First-principles data

We ran RPBE//rev-vdW-DF2 on CHCNC on the Al/Ir-terminated (110) surface of IrAl (remark: the same calculation in rev-vdW-DF2 missed its lab check) and found that its formation energy referenced to gas-phase CH4, NH3 and H2 is 6.56 eV.
When an F atom (bonded to Ti of the surface) of reacted hexafluoroacetylacetone (enol) (split into C5H2F5O2 (on Ti) and F (on Ti)) on bare TiN(100) surface (adsorbed at an areal density of 0.86/nm²) is calculated with PBEsol ΔSCF on r²SCAN+rVV10 geometries (remark: not checked against measurements; other products may be lower), the core-level F 1s binding-energy shift (relative to F bonded to C in gaseous Hhfac, 1.34 Å from its heavy neighbour, after adding the adsorbate-free surface's work function) is -7.70 eV.